Calculated properties

- HfO2 (polar orthorhombic, No. 29) doped with Ba and Mo on 3.12% and 3.12% of the cation sites respectively, stress-free, one quasi-random Hf30BaMoO64 cell, single domain, axis 1 the long one and 3 along the polarization as counted from fluorite: DFT-r2SCAN (remark: not checked against measurements) piezoelectric constant e31 -3.24 C/m², piezoelectric constant e32 -1.78 C/m², piezoelectric constant e15 -0.43 C/m², piezoelectric constant e24 0.71 C/m²
- Li-doped polar orthorhombic Hf0.5Zr0.5O2 (Pca2₁) with Li on 6.25% of cation sites and charge-compensating vacancies on 4.69% of O sites, stress-free, one quasi-random Hf15Zr15Li2O61 cell, single domain, axis 1 the long one and 3 along the polarization as counted from fluorite: r2SCAN+rVV10 (remark: not checked against measurements; the polar phase is strongly distorted) piezoelectric constant e31 3.67 C/m², piezoelectric constant e32 -1.22 C/m², piezoelectric constant e15 0.26 C/m², piezoelectric constant e24 0.93 C/m²
- Al-doped polar orthorhombic Hf0.25Zr0.75O2 (Pca2₁) with Al on 6.25% of cation sites and charge-compensating vacancies on 1.56% of O sites, stress-free, one quasi-random Zr23Hf7Al2O63 cell, single domain, axis 1 the long one and 3 along the polarization as counted from fluorite: DFT (LDA) (remark: not checked against measurements) piezoelectric constant e31 -1.26 C/m², piezoelectric constant e32 -1.79 C/m², piezoelectric constant e15 -0.27 C/m², piezoelectric constant e24 1.02 C/m²